NbGa3 in I4/mmm | PBEsol | electronic DOS in a window of about ±0.4 eV centered on the Fermi energy: 0.211 states/eV per atom
monoclinic Hf1 Nb1 O4 in P2₁ | MACE-MPA-0 (machine-learned potential) | bulk modulus: 195 GPa